First-principles data

r2SCAN meta-GGA predicts that Cu solute at the Σ7(21-30)[0001] STGB in hcp Ru (Γ = 1/0.61 atoms/nm²) (remark: not checked against measurements; the host has moments that may be an artifact) has a solute energy at the most stable free-surface site on either side of the fracture, relative to substitutional solution in bulk Ru (negative = segregates) of -1.42 eV.